Computed values

Formula  Space group  System  Functional  Remark  Result
monoclinic HfO2  -  Al dopant on a Hf site complexed with an O-site vacancy  hybrid DFT (HSE06)  the host may rearrange around Al_Hf(+1)  binding energy (positive if they attract) (Fermi level at the host's own trapped hole's level) 0.58 eV
GaN  -  Fe dopant on a Ga site complexed with a F interstitial defect  DFT (r2SCAN)  Fe_Ga–F_i(+1) can rearrange into a lower defect; Fe_Ga–F_i can rearrange into a lower defect; F_i can rearrange into a lower defect  binding energy (positive if they attract) (Fe_Ga(0) + F_i(+1) → Fe_Ga–F_i(+1)) 0.89 eV
monoclinic ZrO2  P2_1/c  Ga dopant on a Zr site complexed with a Mg dopant on a Zr site  DFT (r2SCAN)  the host may rearrange around Ga_Zr–Mg_Zr(0)  binding energy (positive if they attract) (Ga_Zr(0) + Mg_Zr(0) → Ga_Zr–Mg_Zr(0)) 0.94 eV
bixbyite In2O3  -  Si dopant on an In site complexed with a Si dopant on an In site  DFT (r2SCAN)  -  binding energy (positive if they attract) (Si_In(+1) + Si_In(+1) → Si_In–Si_In(+2)) 0.38 eV
4H-SiC  P6_3mc  P dopant on a Si site complexed with a Si-site vacancy  hybrid DFT (HSE06)  P_Si–v_Si can rearrange into a lower defect; v_Si(-4) may not be converged; v_Si can rearrange into a lower defect  binding energy (positive if they attract) (P_Si(+1) + v_Si(-4) → P_Si–v_Si(-3)) 2.01 eV
GaP  -  S dopant on a P site complexed with a Te dopant on a P site  DFT (r2SCAN)  -  binding energy (positive if they attract) (S_P(+1) + Te_P(+1) → S_P–Te_P(+2)) -0.32 eV
Si  -  substitutional Au impurity complexed with a C interstitial defect  hybrid DFT (HSE06)  Au_Si–C_i can rearrange into a lower defect  binding energy (positive if they attract) (Au_Si(0) + C_i(0) → Au_Si–C_i(0)) 1.44 eV; binding energy (positive if they attract) (Au_Si(-1) + C_i(-1) → Au_Si–C_i(-2)) 1.57 eV
beta-Ga2O3  -  C dopant on an O site complexed with an O-site vacancy  PBE0  -  binding energy (positive if they attract) (C_O(0) + v_O(+2) → C_O–v_O(+2)) 0.56 eV; binding energy (positive if they attract) (C_O(0) + v_O(0) → C_O–v_O(0)) 0.48 eV; binding energy (positive if they attract) (C_O(-2) + v_O(0) → C_O–v_O(-2)) 0.68 eV
zircon-type HfSiO4  -  B dopant on a Si site complexed with a Ti dopant on a Hf site  hybrid DFT (HSE06)  the host may rearrange around B_Si–Ti_Hf(+1)  binding energy (positive if they attract) (B_Si(+1) + Ti_Hf(0) → B_Si–Ti_Hf(+1)) 0.32 eV
alpha-Al2O3  -  Ga dopant on an Al site complexed with an O-site vacancy  DFT (r2SCAN)  some electrons of Ga_Al(-2) may be the host's own  binding energy (positive if they attract) (Ga_Al(-2) + v_O(0) → Ga_Al–v_O(-2)) 1.86 eV
rutile SnO2  P42/mnm  vacancy of O next to interstitial H  hybrid DFT (HSE06)  the atom fills the vacancy  binding energy (positive if they attract) (Fermi level at the conduction band's bottom) 0.59 eV; binding energy (positive if they attract) (between neutral defects) 0.59 eV
zinc-blende GaAs  F-43m  Se on As's site next to Sn on Ga's site  DFT (r2SCAN)  -  binding energy (positive if they attract) (Se_As(+1) + Sn_Ga(+1) → Se_As–Sn_Ga(+2)) -0.46 eV